HSE06 hybrid DFT predicts that La on Hf's site next to Si on Hf's site in HfZrO4 [Pc] (an ordered alloy) (remark: La_Hf–Si_Hf(-1) can rearrange into a lower defect) has a net spin moment at charge -1 of 0 μB.
HSE06 hybrid DFT gives a (100)-oriented BaTm₂S₄ surface [Pnma] (top layer Ba, then S, from the bulk band edges) (remark: 4f levels left out) a CBM depth below vacuum of 2.21 eV.